* fluorinated α-Al2O3 (0001) surface with an F coverage of 15.3 nm⁻², top Al atom (originally bonded to 3 O and 3 F) carrying 3 Me2amd (the surface has 3 F fewer; Me2amd = N,N'-dimethylacetamidinate), A = 1.37 nm² per surface cell: r2SCAN+rVV10 (remark: a state may be metastable) Al Bader charge 2.55 e, Q_Bader(ligands, total) -2.48 e, outward movement of the Al atom 4.70 Å, number of surface bonds retained by the Al atom 0.0